tetragonal Ir2USi2 [P4/nmm], (100) surface plane, 6.1 Å film by HSE06 hybrid DFT (remark: not the ground state) => total magnetic moment per atom 0.50 μB/atom
orthorhombic In3Fe2Sr [Cmcm], substitutional Cu on the Fe site, 1 in 8 by r2SCAN meta-GGA (remark: not the ground state) => unit-cell parameter a 11.09 Å, length of lattice vector b 9.031 Å, cell parameter along the c axis 5.471 Å, average distance from the dopant site to its 8 nearest neighbors 2.780 Å, ΔV_atom/V_atom 0.126 %
trigonal CaMg2AsBi [P3m1], substitutional Ge on the Bi site, 1 in 9 by r2SCAN meta-GGA => unit-cell parameter a 4.515 Å, cell parameter along the c axis 7.441 Å, average distance from the dopant site to its 7 nearest neighbors 2.863 Å, ΔV_atom/V_atom -1.210 %
rhombohedral MoB2, substitutional Ru on the Mo site, 1 in 8 by HSE06 hybrid DFT => DOS near E_F (about ±0.4 eV) 0.218 states/eV per atom
tetragonal Ga3AuPd4Sr2 [P-4m2], neutral Pd vacancy defect (site 1 of 3), 30-atom cell by r2SCAN meta-GGA => DOS near E_F (about ±0.4 eV) 0.430 states/eV per atom
monoclinic Mo3NbAs6 [Cm], neutral interstitial B, 30-atom cell, from the pure elements by MS1 (remark: doubtful: it includes the strain energy of another functional's geometry) => E_form 0.54 eV
γ-Mg2GeO4 by r2SCAN+D3(BJ) => calculated VBM–CBM gap 4.14 eV [measured: Mg2GeO4 (spinel, Fd-3m): optical gap 5.1 eV (film, spectroscopic ellipsometry)]
SnO2, Sb substituting for Sn in a sheet, 1 in 12 by DFT (PBEsol) (remark: doubtful: two programs disagree under PBEsol) => substitution energy 1.65 eV
ScPd7As2 [I4/mmm], (100) surface, 8.0 Å film by HISS => WF 4.53 eV
orthorhombic BiIO4 [Pca21] by B3PW91 => calculated maximum bandgap in the neighbourhood of the Fermi energy 3.950 eV, calculated E_LUMO − E_HOMO 3.950 eV [measured: optical gap 3.27 eV (indirect, hydrothermal photocatalyst powder, UV-vis diffuse reflectance Tauc)]
hexagonal Al3Ti4 [P63/m] by EAM (force field) => Hill shear modulus 24.88 GPa, VRH Young's modulus 67.42 GPa, C11 111.0 GPa, C12 64.51 GPa, C13 48.35 GPa, C33 155.4 GPa
Ca3PdAg2 [P4/mmm], neutral Ag vacancy, 24-atom cell, from the pure elements by BEEF-vdW => E_form 0.85 eV